Simulation summary

Task: estimate the LAK on r²SCAN geometries result for an O vacancy holding one H (charge 0; as H on metal; the missing O was bonded to 1 In, 1 Ga and 2 Zn; nearest metals Ga at 2.0 Å, In at 2.1 Å, Zn at 2.1 Å, Ga at 2.9 Å and Zn at 3.3 Å) in amorphous InGaZnO4 (cooled at 3 K/ps) (remark: not checked against measurements; a learned potential made the glass; this form is never the stable one in HSE06).
Answer: overall ESR hyperfine broadening from In, Ga and H nuclei (standard deviation σ) 80.5 mT, rms EPR linewidth ΔB_rms (whole pattern, In, Ga and H hyperfine structure, top-contributing nucleus left out) 51.3 mT and spin participation ratio (as a fraction of a cell of about 170 atoms) 0.047

Q: What does r²SCAN+rVV10 give for the band of the S-H stretch of hydrogen-bonded SH2 bonded to Zn (one mode per cell) at the reacting site before the step S-H* + SiMe3(NMe2) → S-SiMe3* + HNMe2 on zincblende ZnS(110) surface with one H2S adsorbed per surface Zn atom and 1/3 of the molecules dissociated to SH + H (cell area 1.2 nm²) (remark: not checked against measurements)?
A: The per-cell infrared absorption intensity for light polarized normal to the surface is 37 km/mol.

Q: What does r²SCAN give for Se_Si–Pt_Si in silicon-I (spin-polarized, total moment 1 μB at charge state +1 and 2 μB at charge state 0) (remark: the spin is unsure; this method missed its lab check)?
A: The (+1/0) thermodynamic transition level above the valence band edge is 0.50 eV and the (+1/0) thermodynamic transition level below the conduction band edge is 0.27 eV.

Task: estimate the LAK on r²SCAN geometries result for an In atom (bonded to 6 O; 2.49 Å from the defect) at interstitial H (charge +1; as a hydroxyl; nearest metals Ga at 2.4 Å, In at 2.5 Å, Zn at 2.6 Å, Zn at 2.7 Å and In at 3.2 Å) in amorphous In-Ga-Zn oxide (In:Ga:Zn = 2:1:3) (remark: such values missed their lab check, which had only other elements; a learned potential made the glass; includes a lasting rearrangement of the glass).
Answer: ¹¹⁵In nuclear quadrupole coupling constant (C_Q) 172 MHz

Q: What does HSE06 give for Mg on Ga's site next to interstitial H in zinc-blende GaAs (F-43m) (in its lowest form at each charge) (remark: it may have changed its form)?
A: The E_f(ε) − E_f(0) for charge state q = 0, biaxial strain ε = -2% in the (001) plane, most favorable orientation is 111 meV and the E_f(ε) − E_f(0) for charge state q = 0, biaxial strain ε = +2% in the (001) plane, most favorable orientation is -200 meV.

Task: estimate the HSE06 result for the point defect Al_i in alpha-germanium telluride (remark: a lower state may be missing; the guest may have taken a host atom's site; spin-orbit coupling matters here, and is left out; this method missed its lab check).
Answer: (+1/−1) thermodynamic transition level above the valence band edge 0.25 eV and (+1/−1) thermodynamic transition level below the conduction band edge 0.47 eV

Task: estimate the LC-ωPBE-D3(BJ)/SMD//B3LYP-D4 result for the SiH(OH)-Si + ClO⁻ reaction (aqueous Si-Si oxidation, Si(100) modeled as an edge of the H-terminated Si10 cage) (multistep oxidation in 1 M etchant with 3 extra explicit solvent waters) (remark: this method missed its lab check).
Answer: Gibbs energy change ΔG for forming the prereaction complex from the separated reactants at 25 °C 17.0 kJ/mol, G_rel of the 1st TS (forming Si–O bond, 25 °C, zero at separated reactants) 47.5 kJ/mol, free energy ΔG of the reaction intermediate referenced to infinitely separated reactants (adduct, 25 °C) 29.3 kJ/mol, Gibbs energy of the second transition state relative to the separated reactants (Si-O forms, Si-Si breaks and O-Cl breaks, 25 °C) 58.3 kJ/mol and Gibbs free energy of the product complex relative to the separated reactants at 25 °C -450.0 kJ/mol

Q: What does B3LYP-D4/C-PCM give for H3PO4-induced splitting of MoO2(OH)-OMoO2OH (MoO3 model cluster) at its Mo–O bond under aqueous conditions (4 additional explicit water molecules, 1 M etchant, pathway in which the metal first binds the incoming group) (remark: this method missed its lab check; the metal has fewer neighbors than in many solids, so may react far more easily than its film; the metal may hold too few waters; ωB97M-V's barriers on metals are below measured ones; forms with a further bridge, which can be much lower, were left out)?
A: The Gibbs free energy increase at 25 °C between the two points that define the ωB97M-V barrier is 46.0 kJ/mol.

Q: What does HSE06-D3(BJ)//r²SCAN+rVV10 with a ωB97M-V cluster correction give for the reaction O-WCl4* + BH3 → O-WHCl3* + BH2Cl (ligand swap with a co-reactant; following O-H* + WCl5 → O-WCl4* + HCl; the grafted W is bonded to one O and one OH of the surface) on α-cristobalite SiO2(101) surface with a single-silanol density of 4.9 nm⁻² (1.63 nm² surface cell) (remark: not checked against measurements)?
A: The adsorption energy prior to reaction, negative for binding is -0.89 eV, the ΔE_rxn from the separated reactants to the separated products is -0.01 eV, the reaction energy to the adsorbed product state, referenced to the separated reactants, before desorption is -0.84 eV and the desorption energy of the gaseous product is 0.83 eV.

Task: estimate the RPBE//r²SCAN+rVV10 result for the reaction O-ZnEt* + H2O2 → O-Zn(OEt)* + H2O (oxidant's insertion; following O-H* + ZnEt2 → O-ZnEt* + C2H6; the grafted Zn is bonded to one O and one OH of the surface) on hydroxylated wz-ZnO(0001) with 5.6 bridging OH per nm² (1.08 nm² surface cell) (remark: not checked against measurements; a higher saddle may lie on the way; other bonds change too; the polar slab has an unscreened field; the saddle covers only a later part of the step).
Answer: activation energy from the start of the reaction path 3.09 eV and ETS relative to separated reactants -0.99 eV

Q: What does ωB97M-V/SMD//B3LYP-D4 give for the aqueous cleavage of the Si-N bond of Si(NH2)3-NHSiH3 (a cluster model of silicon nitride) by water (helped by H3PO4) (3 further explicit waters, etchant at 1 mol/L, associative path) (remark: this method missed its lab check)?
A: The Eel(INT1, adduct) − Eel(separated reactants) is -101.6 kJ/mol, the electronic energy of the second saddle point (2 H transferred) relative to the separated-reactant asymptote is -81.7 kJ/mol, the Eel(INT2, adduct) − Eel(separated reactants) is -151.1 kJ/mol and the relative electronic energy of TS3 (H transfer, separated reactants set to zero) is -116.3 kJ/mol.

Task: estimate the HSE06 on r²SCAN geometries result for a Ga atom (with a share of the trapped electrons; neighbours O at 1.87, 1.91 and 1.98 Å; nearest metal In at 2.68 Å; 1.53 Å from the defect) at an O vacancy (charge 0; the missing O was bonded to 2 In, 1 Ga and 1 Zn; nearest metals Ga at 1.5 Å, In at 2.1 Å, In at 2.6 Å, Zn at 2.9 Å and Zn at 3.0 Å) in amorphous 3:2:1 indium-gallium-zinc oxide (remark: such values missed their lab check; a learned potential made the glass).
Answer: ⁷¹Ga QCC (C_Q) 22.0 MHz and quadrupole asymmetry parameter η 0.49

Task: estimate the RPBE result for the point defect P_Nb in bcc niobium (remark: the same calculation in PBEsol missed its lab check).
Answer: V_rel -7.3 Å3, formation energy sensitivity to equibiaxial tensile strain in the (110) plane, ∂E_form/∂ε 39 meV/% and strain derivative of the defect formation energy under uniaxial tension along [100] 22 meV/%

Q: What does r²SCAN on r²SCAN+rVV10 geometries give for a C atom (in C16H41N4Ta; bonded to 3 H and C; one of 9 alike) of reacted Ta(NtBu)(NEt2)3 (turned into C16H41N4Ta (with H2 from the slab, on O)) on a-Al2O3 (7.2 OH/nm²) (coverage = 0.45/nm2) (remark: one small patch, and a learned potential made the glass; the surface is metastable, as it has a lower form; other products may be lower)?
A: The Bader charge on C in the ground state is 0.03 e, the Bader charge of C with the core hole (hole charge included) is -1.08 e, the adsorbate Bader electron gain in the core-hole state (overstates charge transfer) is 0.10 and the range of initial-state C 1s core-level shifts among like atoms (max − min) is 0.71 eV.

Task: estimate the r²SCAN+rVV10 result for the P21/c monoclinic phase of Hf0.5Zr0.5O2 with Sc dopants on 12.5% of cation sites and W co-dopants on 6.25% (cell and ions relaxed to zero stress, single Hf13Zr13Sc4W2O64 SQS cell).
Answer: effective coordination number of W 6.2, mean bond length at W sites 1.966 Å, effective coordination number of O 3.3 and mean bond length at O sites 2.117 Å

Q: What does r²SCAN on HSE06 geometries give for Co on La's site in hexagonal La2O3 (P-3m1) (charge +1, spin 5/2, about C3v symmetry, nucleus: La with 7 O at 2.36 to 2.67 Å, 3.99 Å from the atom with the most spin, mean of 6 alike)?
A: The spin density integrated over the atom's Voronoi cell is 0.005 electrons.

Q: What does LAK on r²SCAN geometries give for Si3Ge (P-4m2) with V on 2.08% of the Si sites (7.5×10²⁰ cm⁻³) (ordered alloy, periodic array of neutral dopants, site beside 2 Si and 2 Ge, at the undoped r2SCAN lattice, site symmetry mm2, no spin-orbit coupling) (remark: not checked against measurements; another form is close in energy, and other methods may prefer it)?
A: The ratio of doped to pristine conduction band velocity where EF would lie with one electron per dopant, corrected for the array's zone folding is 0.70, the unfolded conduction-band spectral weight at the Fermi level expected for one electron per dopant is 60 %, the V-projected weight of the conduction band at the EF expected for one electron per dopant is 32 % and the projected weight of the undoped conduction band on the atom to be replaced, at the level one electron per dopant would reach is 1.5 %.

Task: estimate the r²SCAN+rVV10 result for the reaction O-SnMe3* + H2O → O-SnMe2(OH)* + CH4 (co-reactant's ligand exchange; following O-H* + SnMe4 → O-SnMe3* + CH4; the grafted Sn is bonded to one O of the surface) on hydroxylated bixbyite In2O3(111) surface with a bridging OH density of 3.4 nm⁻² (1.78 nm² surface cell) (remark: this method missed its lab check on barriers; a higher saddle may lie on the way; the barrier may be largely the molecule's release from another site).
Answer: activation barrier from the adsorbed state 1.49 eV, ETS relative to separated reactants 0.40 eV and energy barrier of the reverse surface reaction, from adsorbed products 1.48 eV

Task: estimate the r²SCAN+rVV10 on rescaled rev-vdW-DF2 geometries result for the H adatom on W(100) (1.2 H/nm², most stable site) (remark: the same calculation in rev-vdW-DF2 missed its lab check on pure metals).
Answer: ΔE_H = E(H*) − E(*) − ½ E(H2, gas) -1.02 eV

Q: What does RPBE//rev-vdW-DF2 give for the reaction Ru(CH2CHCHCH2)(PhEt)* → Ru(CH2CHCHCH)(PhEt)* + H* on Ru(10-15) precovered with 1.2 PhEt per nm² (1.69 nm² cell, PhEt: ethylbenzene)?
A: The transition-state level on the energy profile, with the gas-phase reactant as zero is -1.24 eV.

Task: estimate the HSE06 (partly with r²SCAN force constants) + T-matrix and Boltzmann transport result for the point defect Cu_i in alpha-gallium oxide (q = +1, defect density 1×10²⁰ cm⁻³, without phonon-carrier scattering, orientational average) (remark: the same calculation in r2SCAN missed its lab check on dopants that give free carriers; the defect's scattering is probably a little low; rough, as an atom is too loosely held to be harmonic).
Answer: κL reduction at 300 K 18 % and 300 K thermal resistivity rise due to defects 14 m K/kW

Task: estimate the HISS result for the point defect Mn_Zr in monoclinic zirconia (spin-polarized, total moment 3 μB at charge state 0 and 4 μB at charge state -1).
Answer: mass-weighted atomic displacement between the relaxed 0 and -1 charge states 2.40 amu^½ Å and maximum displacement of any atom between the q = 0 and q = -1 geometries 0.27 Å

Task: estimate the r²SCAN result for a single S atom inserted into amorphous WN (in one cell, at the highest saddle of the easiest endless path, with nearby atoms N 1.62, W 2.19, W 2.19, W 2.73 Å away) (remark: a learned potential made the glass; no mode is imaginary here, as the unstable one also moves the host).
Answer: ω_min of the three S vibrational modes in the frozen-host approximation 161 cm^-1, intermediate of the three vibrational eigenfrequencies of the S atom in a static host 413 cm^-1 and S vib. freq. (highest of 3, fixed host) 634 cm^-1

Q: What does r²SCAN+rVV10 give for a surface Ta atom (bonded to H and 10 Ta, and to 2 B of the adsorbate; level with the adsorbate-free surface's top heavy atom; one of 2 alike) beside reacted B2H6 (split into 2 × BH2 (on Ta) and 2 × H (on Ta)) on bare Ta(110) (coverage 0.81 per nm²) (remark: other products may be lower)?
A: The interatomic distance between bonded Ta and H atoms is 1.95 Å, the smallest bond length d(Ta–Ta) is 2.80 Å, the length of the longest tantalum–tantalum bond is 3.36 Å, the shortest Ta–B_ads bond distance is 2.28 Å and the max. Ta-B bond length (substrate-adsorbate) is 2.46 Å.

Task: estimate the r²SCAN result for Cu_i–Zr_Hf in m-hafnium oxide (charge +1, atom: O with 1 Cu at 1.97 Å, 2 Hf at 2.14 to 2.16 Å and 1 Zr at 2.15 Å, 2.0 Å from the defect).
Answer: ground-state Bader charge of O -1.30 e and Δq_Bader(O) relative to the pristine bulk 0.00 e

Task: estimate the r²SCAN+rVV10 result for Ga(CH3)3* on clean GaSb(110) (coverage 0.63 per nm², reacted: split into GaC2H6 (on Sb) and CH3 (on Ga), 1 Ga-C bond opened) (remark: this method missed its lab check; other products may be lower).
Answer: reactive adsorption energy from the gas (negative if exothermic) -1.23 eV

Task: estimate the harmonic transition-state theory on rev-vdW-DF2 result for the reaction Si2H6* + Cl* → SiH3SiH2* + HCl* on the Co/Si-terminated CoSi2(110) surface (remark: this method missed its lab check on barriers; a bond is so stretched that an adsorbate may be little more than its pieces; only an estimate, as no saddle converged; a reactant or product has no intact minimum).
Answer: lg(k_rev/s⁻¹) at 300 °C, site-normalised, unit coverages -0.7

Task: estimate the HSE06 ΔSCF result for an O atom (bonded to 3 Al at 1.78 to 1.85 Å; 5.7 Å from the defect's centre; 2.4 Å into the amorphous Al2O3 from the interface) at interstitial O (charge -2; 0.3 Å into the amorphous Al2O3 from the interface) in a stack of amorphous Al2O3 on amorphous InGaZn4O7 (remark: atoms' shifts narrowly missed their lab check; one small model of the interface; includes a wider rearrangement of the stack; atoms move off their sites).
Answer: O 1s core-level shift with respect to the mean binding energy in the interior of a-Al2O3 without the defect -0.71 eV

Task: estimate the r²SCAN result for a Ga atom (bonded to 4 O; to 5 O without the defect; 3.37 Å from the defect) at an O vacancy (charge +2; the missing O was bonded to 3 Ga; nearest metals Ga at 2.1 Å, Ga at 2.5 Å, Ga at 2.8 Å, Ga at 3.1 Å and Ga at 3.2 Å) in non-crystalline In-Ga oxide of metal composition In:Ga = 1:5 (remark: not checked against measurements; a learned potential made the glass; without the cell's charged background, about 0.2 eV higher per unit of positive charge; with the core hole its sign may differ).
Answer: initial-state contribution to the Ga 1s binding energy shift from the average over Ga atoms in the defect-free film 0.00 eV and initial-state gallium 1s core-electron binding energy minus that of the same atom without the defect -0.13 eV

Q: What does r²SCAN give for Ge on Si's site near the interface of SiO2 on Si0.75Ge0.25(001) strained to Si (3.0 Å into the amorphous SiO2 from interface 1, at a site bonded to 4 O) (remark: one site in one model; shallow levels aren't counted)?
A: The lowest-energy charge state over the entire Si0.75Ge0.25 bandgap is 0.00 e.

Q: What does a mean-field microkinetic model on optB88-vdW//rev-vdW-DF2 (worse than guessing on published processes) give for thermal ALD of TiSi2 on Si/Ti-terminated C54-TiSi2(131) (axes a < b < c) from Ti(N(CH3)2)3Cp, then Si3H8 (doses: 10 Pa for 2 s then 100 Pa for 10 s, with 5 s purges) (remark: this model missed its lab check; the precursor already loosens a ligand as it lands; the model has no sink for the precursor's carbon, so any that stays limits growth; saturation is unsure, as dense layers rebuild the surface; no growth of TiSi2, with solid SiC favoured; that may be false, as this functional puts deposition too far uphill)?
A: The net areal density of Si atoms added per cycle at 100 °C is 0.00 atoms/nm², the net areal density of Ti atoms added per cycle at 100 °C is 0.00 atoms/nm², the net areal density of Si atoms added per cycle at 200 °C is 0.00 atoms/nm², the net areal density of Ti atoms added per cycle at 200 °C is 0.00 atoms/nm², the net areal density of Si atoms added per cycle at 300 °C is 0.00 atoms/nm² and the net areal density of Ti atoms added per cycle at 300 °C is 0.00 atoms/nm².

Q: What does DD-r²SCAN give for O_i–Hf_Si in beta-silicon nitride (minimum-energy configuration at every charge state) (remark: not checked against measurements)?
A: The relaxation volume in charge state -2 with the Fermi level at the valence band maximum is 14.7 Å3, the Ω_rel for q = -2 with EF at the conduction-band minimum is 10.2 Å3, the gradient of formation energy against tensile biaxial strain, (001) plane, charge -2, p-type limit (EF at VBM) is -360 meV/%, the strain derivative of the defect formation energy for uniaxial stress along [100] (tensile strain positive), charge state -2, EF at the VBM, minimum over defect orientations is -230 meV/% and the maximum strain derivative of the defect formation energy over orientations, uniaxial tension along [100], charge state -2, Fermi level at the VBM is 12 meV/%.